Computed values

Q: What does RPBE give for the (10-12) facet of Mg2Cu3Ge (magnesium copper germanide) (P6_3/mmc)?
A: The adsorption energy of Cl by RPBE is -1.67 eV, the adsorption energy of OH by RPBE is -0.94 eV and the adsorption energy of Cl less that of OH by RPBE is -0.73 eV.

Q: What does RPBE give for RuGa2Al4 intermetallic (Cmcm) (slab: large)?
A: The adsorption energy of Cl by RPBE is -1.44 eV.

Task: estimate the RPBE result for the (20-3) facet of Ir10BeZn9 intermetallic (Cm) (slab: large).
Answer: adsorption energy of Cl by RPBE -1.53 eV

Q: What does RPBE give for Ti4N5 (titanium nitride) (P-1) (slab: large)?
A: The adsorption energy of Cl by RPBE is -0.84 eV.

Q: What does RPBE give for Hf3Ti (P63/mmc) (slab: large)?
A: The adsorption energy of Cl by RPBE is -2.43 eV, the adsorption energy of OH by RPBE is -2.20 eV and the adsorption energy of Cl less that of OH by RPBE is -0.23 eV.

Q: What does RPBE give for the (10-14) surface of CuBe7Zn4 (R-3m)?
A: The adsorption energy of Cl by RPBE is -1.85 eV, the adsorption energy of OH by RPBE is -1.89 eV and the adsorption energy of Cl less that of OH by RPBE is 0.04 eV.

Q: What does RPBE give for the (210) surface of MgBeGa (Pnma) (slab: large)?
A: The adsorption energy of Cl by RPBE is -1.99 eV, the adsorption energy of OH by RPBE is -1.99 eV and the adsorption energy of Cl less that of OH by RPBE is 0.00 eV.

Q: What does RPBE give for the (0001) facet of Cu28Be3Ge5 (copper beryllium germanide) (P31m) (remark: relaxed again to a volume 13% larger than its try's)?
A: The adsorption energy of Cl by RPBE is -1.21 eV, the adsorption energy of OH by RPBE is -1.55 eV and the adsorption energy of Cl less that of OH by RPBE is 0.34 eV.

Q: What does RPBE give for the (101) facet of ReZn5Al intermetallic (Immm)?
A: The adsorption energy of Cl by RPBE is -1.71 eV.

Q: What does RPBE give for the (010) facet of Mo5Al22 intermetallic (Fdd2)?
A: The adsorption energy of Cl by RPBE is -1.37 eV.

Task: estimate the RPBE result for the (112) facet of VAl2Ge (vanadium aluminum germanide) (I4/mmm) (slab: large).
Answer: adsorption energy of Cl by RPBE -0.94 eV, adsorption energy of OH by RPBE -0.88 eV and adsorption energy of Cl less that of OH by RPBE -0.06 eV

Task: estimate the RPBE result for the (010) facet of TlRh2O4 (thallium rhodium oxide) (Pmmn) (slab: large) (remark: relaxed again to a volume 8% larger than its try's).
Answer: adsorption energy of Cl by RPBE -0.22 eV

Q: What does RPBE give for the (001) facet of BiGa2Au2Pt4Mg3 (I4/mmm)?
A: The adsorption energy of Cl by RPBE is -0.37 eV.

Task: estimate the RPBE result for the (010) facet of Co18Ge17B (Cm) (slab: large).
Answer: adsorption energy of Cl by RPBE -1.23 eV, adsorption energy of OH by RPBE -1.43 eV and adsorption energy of Cl less that of OH by RPBE 0.20 eV

Task: estimate the RPBE result for the (100) surface of B2 MgAg (Pm-3m).
Answer: adsorption energy of Cl by RPBE -1.96 eV, adsorption energy of OH by RPBE -1.39 eV and adsorption energy of Cl less that of OH by RPBE -0.57 eV

Q: What does RPBE give for the (111) surface of Ir8Zn24B (P-1) (slab: large)?
A: The adsorption energy of Cl by RPBE is -1.51 eV, the adsorption energy of OH by RPBE is -0.77 eV and the adsorption energy of Cl less that of OH by RPBE is -0.74 eV.